First-principles data

crystal & space group & system & theory & remark & result \\
\hline
Sr2La4Sn3O2 (101) surface & I4/mmm & film 4.8 angstroms in thickness & HSE06 & - & E_vac − E_VBM 2.27 eV \\
fergusonite lutetium niobate & - & - & HSE06+BSE & doubtful & exciton binding energy (lowest direct state) 0.812 eV; energy of the lowest optically active exciton 4.888 eV; n_BSE(589 nm) 2.265 \\